First-principles data

SevenNet-l3i5 (machine-learned potential) gives ZnCdGe₂SbP₃ (space group P1, no. 1) (pressure: 8 GPa) a volume of 21.4 Å³/atom.

rev-vdW-DF2 predicts that PdNiAgSn (space group I-4m2) has a volume of 15.8 Å³/atom.

SG4 predicts that InGeSb (space group R3̄m, no. 166) has a volume of 30.4 Å³/atom.

hybrid DFT (HSE06) gives AgBiOTe (space group Cmme) (at 1.5 GPa) a volume of 21.5 Å³/atom.

PET-MAD-S 1.6 (machine-learned potential) predicts that AlW₂ (space group I4/mmm, no. 139) has a volume of 15.5 Å³/atom.

vdW-DF-cx predicts that ordered Sn₀.₃₇₅Si₀.₁₂₅Ge₀.₅ (space group Amm2, no. 38) has a volume of 27.3 Å³/atom.

Stillinger-Weber (force field) gives Zn₅HgCdTe₇ (space group R3m, no. 160) a volume of 29.8 Å³/atom.

r²SCAN+SOC predicts that Mo₂TaTi₂ (space group R3̄m, no. 166) has a volume of 16.4 Å³/atom.